Calculated properties

Formula, Symmetry, System, Functional, Remark, Result
Hf3ZrC4, Pm-3m, "neutral C vacancy (next to 6 Hf), 64-atom cell, from the pure elements", TM, doubtful: it includes the strain energy of another functional's geometry, formation enthalpy 1.6 eV
SrCa3Mg intermetallic, "Pm-3m, #221", -, vdW-DF, -, N(E) within ~0.4 eV of EF 1.069 states/eV per atom
InGa3N2Sb2, R3m, -, PET-MAD-S 1.6 (machine-learned potential), -, polycrystalline shear modulus in the Voigt-Reuss-Hill approximation 22.61 GPa; E_VRH 61.41 GPa; elastic stiffness c11 90.11 GPa; elastic stiffness c12 59.35 GPa; elastic stiffness c13 53.18 GPa; elastic stiffness c33 149.3 GPa
Mg4IrRhGe2, P-6m2, "(11-20) surface, 10.7 Å film", HSE, doubtful: it includes the strain energy of another functional's geometry, surface energy 1.3 J m⁻²
Ti4CoGe3, I4/mcm, "(101) surface, 8.8 Å film", r²SCAN, -, average nearest-neighbor distance 2.491 Å; separation of the film's two opposite outermost atomic planes 7.426 Å; minimum nearest-neighbour distance 2.327 Å
mercury zinc telluride HgZn2Te3, "C2, #5", "silver substitutional on mercury (AgHg), 1 in every 4 substituted", MGGAC, -, theoretical maximum bandgap in the neighbourhood of the Fermi energy 1.039 eV; theoretical occupied-unoccupied gap 0.000 eV
BaMnPtO6, P312, "(11-20) surface, 5.1 Å film", HISS, "doubtful: the cells may be in different spin or electronic states, so their differences needn't come from the stated change", IP 7.7 eV
BaPdAg2 intermetallic, "R-3m, #166", "(11-20)-oriented surface, 6.9 Å thick film", PET-MAD-S 1.6 (machine-learned potential), -, surface energy 0.9 J m⁻²